Calculated properties

DFT-HSE06 predicts that azane (NH₃) [P2₁3, cubic] has a theoretical smallest valence-to-conduction band separation at the same k-point of 6.25 eV and a theoretical band gap with SOC of 6.25 eV.
DFT-r2SCAN predicts that BaCaMg₂Ni [P4/mmm, tetragonal] has a magnetic moment per atom of 0.15 μB/atom.
DFT-r2SCAN gives Ga₅RhSc [P4/mmm, tetragonal] a cell volume per atom of 16.8 Å3/atom.
r2SCAN+rVV10 shifted to the HSE06 gap predicts that CsAg2IBr2 [P21/m] has a photon energy at which the direct absorption coefficient reaches 1 μm⁻¹ of 3.26 eV, a theoretical energy difference ΔE (absorption onset minus band gap) of 0.14 eV, a photon energy at which the direct absorption coefficient reaches 10 μm⁻¹ of 4.06 eV, a direct contribution to the absorption coefficient at 589 nm of 0.00 per μm and an ideal solar cell efficiency for a 0.5 μm thick absorber with direct absorption only of 2.5 %.
DFT-r2SCAN gives the 119Sn Mössbauer spectrum of Sc5Zn2Sn [I4/mcm] a δIS (Sn, rel. to CaSnO₃ or SnO₂) of 1.70 mm/s, a Sn Mössbauer ΔEQ of 0.34 mm/s, a principal component of the electric field gradient at the tin site of -4.16 ×10²¹ V/m² and a ηQ(Sn) of 0.00.
DFT-r2SCAN predicts that Rh2TiGe [I4/mmm] has an electron occupation of the 4d subshell per rhodium atom of 8.3, a centroid of the occupied Rh 4d PDOS (EF = 0) of -3.42 eV, an electron occupation of the 3d subshell per titanium atom of 2.8, a centroid of the occupied Ti 3d PDOS (EF = 0) of -2.97 eV, an electron occupation of the 4s subshell per germanium atom of 1.4 and a centroid of the occupied Ge 4s PDOS (EF = 0) of -10.18 eV.
DFT-r2SCAN gives CrTiV₂ [Immm, orthorhombic] a nearest-neighbour bond length d(V–Cr) of 2.49 Å and a nearest-neighbour bond length d(Ti–Cr) of 2.65 Å.
DFT-r2SCAN gives As₂CaPd₂Sc [P6₃/mmc, hexagonal] an elastic stiffness C11 of 173 GPa, an elastic stiffness C12 of 103 GPa, an elastic stiffness C13 of 49.8 GPa, an elastic stiffness C33 of 102 GPa and an elastic stiffness C44 of 29.6 GPa.
DFT-r2SCAN gives Ca2Rh2ZnSn3 [Cm] a heat of formation of -0.64 eV atom⁻¹.
DFT-r2SCAN predicts that GeNi₈Sc₃ [R3m, rhombohedral] has an energy width ΔE of the hyperbolic window of 0.00 eV and a mean imaginary dielectric constant ε₂ due to interband transitions at wavelengths of 800 to 2500 nm of 44.
DFT-r2SCAN gives O₇Ti₃Tl₂ [P2₁/m, monoclinic] a nearest-neighbour bond length d(Ti–O) of 1.76 Å and a nearest-neighbour bond length d(Tl–O) of 2.60 Å.
r2SCAN+U gives CrO₄Rh [P2₁/c, monoclinic] a heat of formation of -1.57 eV atom⁻¹.
r2SCAN + SOC gives C₄H₆ClN₃O₅ [Pca2₁, orthorhombic] a VB spin splitting of 0.00 meV and a spin-orbit-induced spin splitting in the conduction band of 0.00 meV.
r2SCAN+U+rVV10 shifted to the HSE06 gap predicts that C₂FeO₆Tl₂ [C2/m, monoclinic] has a RI (long-wavelength limit) of 2.05, an electronic dielectric constant of 4.20, an optical constant n at 589 nm of 2.12, a Δn (long-wavelength limit) of 0.234, a birefringence Δn at 589 nm of 0.265 and a reciprocal dispersive power of 19.
DFT-r2SCAN gives AlNb₂Zr [Cmcm, orthorhombic] a reflectivity for light of wavelength 450 nm of 51 %, a reflectivity for light of wavelength 550 nm of 55 %, a reflectivity for light of wavelength 633 nm of 59 % and a reflectivity for light of wavelength 650 nm of 59 %.
DFT-r2SCAN gives LaYCu10 [Pmmm] an average partial charge on lanthanum by Bader partitioning of 1.47 e, an average partial charge on yttrium by Bader partitioning of 1.75 e and an average partial charge on copper by Bader partitioning of -0.32 e.